Crystal  Symmetry  Case  Method  Remark  Result  experimental value
InLiO₂  No. 156  -  PET-OMAD-S (machine-learned potential)  -  lowest optical phonon at the zone centre (negative if imaginary) 198.4 cm⁻¹; mean lattice thermal conductivity at 300 K 7.772 W/(m K); lattice thermal conductivity across the c axis at 300 K 8.026 W/(m K); lattice thermal conductivity along the c axis at 300 K 7.263 W/(m K); mean lattice thermal conductivity at 300 K with a single isotope of each element 7.792 W/(m K)  -
CsRbNa2S2  P4mm  -  r2SCAN+D4  -  formation energy -1.3 eV per atom  -
PbVO₂  No. 166  -  hybrid DFT (HSE06)  -  largest spin moment on one atom 1.700 μB  -
Zr2CrAu  Fm-3m  on the lattice of Zr2MoAu  hybrid DFT (HSE06)  doubtful; without LO-TO splitting  highest zone-center phonon 162 cm⁻¹  -
beta-Sn  -  -0.8% biaxial strain in the (100) plane  DFT (PBEsol)  without LO-TO splitting  highest zone-center phonon 135 cm⁻¹  Sn (β-Sn, I41/amd): highest zone-centre phonon 126.6 cm⁻¹ (Γ5 mode, zero-pressure value of fit to pressure data, Raman spectroscopy)
ZnPdAuMg  No. 216  -  WC  -  density of states within about 0.2 eV of the Fermi level 0.316 states/eV per atom; mean Fermi velocity 11.04 10⁵ m/s  -
ZnZrNi2  P4/mmm  -  DFT (r2SCAN)  -  density of states within about 0.2 eV of the Fermi level 0.678 states/eV per atom; mean Fermi velocity 3.710 10⁵ m/s; Drude plasma energy (mean over directions) 4.923 eV; Drude plasma energy (in the basal plane) 5.090 eV; Drude plasma energy (along c) 4.569 eV; resistivity times mean free path, ρλ (mean over directions) 9.556 10⁻¹⁶ Ω m²  -
Co₂LaSbAs  No. 42  -  DFT-LDA  -  density of states within about 0.4 eV of the Fermi level 0.813 states/eV per atom; spin polarisation near the Fermi level -26.60 %; largest spin moment on one atom 0.780 μB  -